We ran HSE06 on r²SCAN geometries on a Zn atom (bonded to 4 O; 3.86 Å from the defect) at an O vacancy holding one H (charge +1; as H on metal; the missing O was bonded to 2 In and 2 Zn; nearest metals Zn at 1.9 Å, Zn at 1.9 Å, In at 2.1 Å, In at 2.5 Å and Zn at 3.7 Å) in amorphous In-Ga-Zn oxide (In:Ga:Zn = 3:1:1) (remark: such values missed their lab check; a learned potential made the glass) and found that its nuclear quadrupole coupling constant C_Q of ⁶⁷Zn is 20.7 MHz.
When a Zn atom (bonded to 4 O and 1 H; to 6 O without the defect; 2.23 Å from the defect) at an O vacancy holding one H (charge -1; as H on metal; the missing O was bonded to 3 Ga and 1 Zn; nearest metals Ga at 1.6 Å, Ga at 1.7 Å, Ga at 2.3 Å, Zn at 2.6 Å and Ga at 3.4 Å) in gallium zinc oxide (amorphous, 5 Ga per 1 Zn) is calculated with r2SCAN meta-GGA (remark: such values missed their lab check; a learned potential made the glass; metals trap two of the electrons), the nuclear quadrupole coupling constant C_Q of ⁶⁷Zn is 20.5 MHz and the EFG asymmetry parameter η is 0.22.